Calculated properties

Q: What does r²SCAN+rVV10 give for a wurtzite Al0.67Sc0.33N(0001) thin-film capacitor with its top and bottom Pt(111) electrodes shorted together (8 cation planes thick, ordered alloy with zigzag chains of the rarer cation, fcc Pt strained to fit the film, abrupt single-domain model, polarized from bottom to top, with one N vacancy in the outermost layer at the top interface, one per 55 Å², neutral cell, planes counted from the interface that the polarization points away from) (remark: not checked against measurements)?
A: The layer-projected DOS at the Fermi energy, cation layer 1 is 0.020 per eV per cation, the layer-projected DOS at the Fermi energy, cation layer 2 is 0.0031 per eV per cation, the layer-projected DOS at the Fermi energy, cation layer 3 is 0.00034 per eV per cation, the layer-projected DOS at the Fermi energy, cation layer 4 is 7.4e-05 per eV per cation, the layer-projected DOS at the Fermi energy, cation layer 5 is 8.8e-05 per eV per cation and the layer-projected DOS at the Fermi energy, cation layer 6 is 0.00030 per eV per cation.